When the unimolecular decomposition of ZnF(OH)(g) to Zn(OH)(g) and F(g) is calculated with ωB97M-V//ωB97X-D3(BJ) (remark: not checked against measurements), the bond dissociation energy at 0 K is 5.25 eV.
We ran PBE0-D3(BJ)//ωB97X-D3(BJ) on the unimolecular decomposition of CH2OH(g) to HCHO(g) and H(g) (parent molecule: hydroxymethyl radical) (remark: not checked against measurements) and found that its bond dissociation energy at 0 K is 1.35 eV.
When the gas-phase dissociation AlMe2(SiH3) → AlMe2 + SiH3 is calculated with r2SCAN-D4//ωB97X-D3(BJ) (remark: not checked against measurements), the bond dissociation energy at 0 K is 2.80 eV.
We ran B2GP-PLYP-D3(BJ)//ωB97X-D3(BJ) on the unimolecular decomposition of BeI2(g) to BeI(g) and I(g) (remark: not checked against measurements) and found that its bond dissociation energy at 0 K is 3.91 eV.